Crystal, System, Theory, Remark, Result
bare Cu(111), "reaction Cu(acac)2 → Cu(acac)* + acac* (dissociative adsorption), 0.88 nm² cell", r²SCAN+rVV10, crowded by its periodic images, "ZPE(TS) − ZPE(adsorbed state) 0.00 eV; zero-point vibrational contribution to the energy of the activated complex, relative to the separated reactants -0.05 eV"
"otherwise clean Si0.5Ge0.5(001)-2×1, strained to the lattice of Si (−2.0%)", "reaction SiHCl2* → SiHCl* + Cl* (decomposition of an adsorbed fragment; the group's Cl moves to a surface Si atom that is three or more bonds from its site, and its Si atom bonds to a surface Si atom that is two bonds from its site) at the two atoms of one dimer (Si-SiHCl2 and Si-H), 2.36 nm² cell", r²SCAN+rVV10, one random arrangement of the alloy, ΔZPE‡ -0.02 eV
α-cristobalite SiO2(101) with 4.9 single silanols per nm², "reaction O-GaEt2* + NH2 → O-GaEt(CH2CH2)* + NH3 (hydrogen abstraction by a radical; following O-H* + GaEt3 → O-GaEt2* + C2H6; the grafted Ga is bonded to one O and one OH of the surface), 1.63 nm² cell", r²SCAN+rVV10, -, ZPE contribution to E_a (from the adsorbed state) -0.05 eV; zero-point correction to E_TS − E(separated reactants) 0.04 eV; vibrational zero-point energy of the separated products relative to the separated reactants 0.02 eV
otherwise uncovered (101̄0) surface of GaN, "reaction N2H4(g) + H* → N2H3* + H2(g) (exchange with a surface group; the molecule's H atom bonds to the surface group's H atom, and the rest of the molecule stays on the surface) at a surface Ga atom, 1.32 nm² supercell", r²SCAN+rVV10, -, "ZPE(TS) − ZPE(adsorbed state) -0.15 eV; zero-point vibrational contribution to the energy of the activated complex, relative to the separated reactants -0.07 eV; zero-point vibrational contribution to the energy of reaction, from isolated reactants to isolated products -0.17 eV"
"AlN(10-10), with one OH on each top Al and one H on each top N", "etch step *Al + *OH + HF(g) + HF(g) → *Al-F + HF(g) + H2O(g) (HF turning OH into H2O, with a second HF as the proton's relay), 0.93 nm² cell", r²SCAN+rVV10, "the surface is metastable, as it has a lower form", "zero-point vibrational energy (ZPVE) correction to the barrier height from the adsorbed state 0.00 eV; zero-point energy difference, transition state minus isolated reactants 0.16 eV; zero-point contribution to the pre-reaction co-adsorption energy of the two molecules 0.16 eV; vibrational zero-point energy of the separated products relative to that of the separated reactants 0.01 eV"
"Si(111), with one OH on each top Si atom", "etch step (*Si)3Si(OH) + H2O(g) → (*Si)2Si(OH)2 + *SiH (H2O breaking the Si-Si back bond), 1.15 nm² cell", r²SCAN+rVV10, -, "zero-point vibrational energy (ZPVE) correction to the barrier height from the adsorbed state -0.15 eV; zero-point energy difference, transition state minus isolated reactants -0.01 eV; ΔZPE for reactant adsorption 0.14 eV; ZPE correction to ΔE_rxn (product relative to separated reactants) 0.04 eV"
"hydroxylated monoclinic HfO2(-111), with 2.3 terminal OH, 2.3 bridging OH and 2.3 H2O per nm²", "reaction O-H* + AlMe3 → O-AlMe2* + CH4 (first ligand exchange), 1.31 nm² cell", r²SCAN+rVV10, other bonds change too, ZPE(TS) − ZPE(adsorbed state) -0.10 eV; zero-point correction to E_ads before reaction 0.07 eV
fluorinated wurtzite ZnO(101̄0) with 11.9 F/nm², "ligand transfer F* + SiFCl3 → Cl* + SiF2Cl2, which hands Cl to a top Zn atom (originally bonded to 4 F and 1 O), 1.34 nm² supercell", r²SCAN+rVV10, "the surface is metastable, as it has a lower form", ΔE_ZPE for the barrier measured from the adsorbed state 0.00 eV; zero-point contribution to the energy of the transition state above the separated reactants 0.01 eV; ΔZPE of adsorption before reaction 0.01 eV; difference in zero-point vibrational energy between the separated products and the separated reactants 0.01 eV
"GaAs(100)-(2×2), ending in As dimers with one H each", "etch step *AsH + HI(g) → I (on 2 Ga) + *AsH-H (HI splitting its H-I bond), 1.28 nm² cell", r²SCAN+rVV10, -, ΔE_ZPE for the barrier measured from the adsorbed state -0.04 eV; zero-point contribution to the energy of the transition state above the separated reactants -0.02 eV; ΔZPE of adsorption before reaction 0.02 eV; ZPVE correction to ΔE_rxn (product relative to separated reactants) 0.07 eV
"hydroxylated hexagonal La2O3(0001), with 10.0 OH per nm²", "reaction O-H* + O-ZrCl3* → (O)2ZrCl2* + HCl (later ligand exchange; following O-H* + ZrCl4 → O-ZrCl3* + HCl; the grafted Zr is bonded to one O and two OH of the surface), 1.20 nm² cell", r²SCAN+rVV10, other bonds change too, ΔZPE‡ -0.12 eV
"hydroxylated (1̄11) surface of monoclinic ZrO₂, bearing 4.5 bridging OH groups per square nanometre", "reaction O-H* + SiH2Cl2 → O-SiH2Cl* + HCl (first ligand exchange), 1.33 nm² supercell", r²SCAN+rVV10, the saddle covers only part of the step, "ZPE(TS) − ZPE(adsorbed state) -0.05 eV; zero-point vibrational contribution to the energy of the activated complex, relative to the separated reactants 0.02 eV"
Ru(101̄0) + 1.1 Cl nm⁻² (terrace), "etch step *RuO2 + *Cl → RuO2Cl(g) (the Ru is an adatom, and takes Cl from the terrace), 0.92 nm² supercell", r²SCAN+rVV10, its electronic state is in doubt; r2SCAN+rVV10's magnetism here may be an artefact, zero-point energy correction to the barrier height -0.01 eV
"clean InP(001)-(2×4), heterodimer-terminated", "reaction Bi(CH3)3(g) → Bi(CH3)2* + CH3* (dissociative adsorption; Bi(CH3)2 goes to the In atom and CH3 to the P atom) at the two atoms of one dimer (bare In and bare P), cell area 2.77 nm²", r²SCAN+rVV10, -, ZPE contribution to E_a (from the adsorbed state) -0.05 eV; zero-point correction to E_TS − E(separated reactants) -0.03 eV; zero-point correction to the adsorption energy of the unreacted molecule 0.02 eV; ZPVE correction to the reaction energy from separated reactants to the product 0.05 eV
β-phase Si₃N₄(0001) at coverages of 6.0 NH₂ nm⁻² and 6.0 NH nm⁻², "reaction N-Ta(NMe2)4* + NH3 + NH3 → N-Ta(NH2)(NMe2)3* + HNMe2 + NH3 (co-reactant's ligand exchange; following N-H* + Ta(NMe2)5 → N-Ta(NMe2)4* + HNMe2; the grafted Ta is bonded to one NH of the surface), cell area 1.50 nm²", r²SCAN+rVV10, -, ZPE contribution to E_a (from the adsorbed state) -0.05 eV; zero-point correction to E_TS − E(separated reactants) 0.02 eV; zero-point correction to the co-adsorption energy of both molecules before reaction 0.07 eV; vibrational zero-point energy of the separated products relative to the separated reactants 0.11 eV
"Ge(110), with one H on each top Ge atom", "etch step Cl2(g) → Cl (on a further Ge) + Cl (on the site's own Ge and its neighbour Ge), with the surface's Ge-Ge and Ge-Ge parted (the first reaction of Cl2 near the Ge-Ge back bond of (*Ge)(*GeH)2GeCl), 1.36 nm² cell", r²SCAN+rVV10, -, ΔE_ZPE for the barrier measured from the adsorbed state -0.01 eV; zero-point contribution to the energy of the transition state above the separated reactants 0.01 eV; ΔZPE of adsorption before reaction 0.02 eV; ZPVE correction to ΔE_rxn (product relative to separated reactants) 0.04 eV
α-AlF₃(011̄2) at the pentacoordinated surface site, "ligand transfer F* + B(CH3)3 → CH3* + BF(CH3)2, which hands CH3 to a top Al atom (originally bonded to 5 F), 1.92 nm² supercell", r²SCAN+rVV10, -, ΔE_ZPE for the barrier measured from the adsorbed state -0.03 eV; zero-point contribution to the energy of the transition state above the separated reactants 0.00 eV; ΔZPE of adsorption before reaction 0.03 eV; difference in zero-point vibrational energy between the separated products and the separated reactants -0.01 eV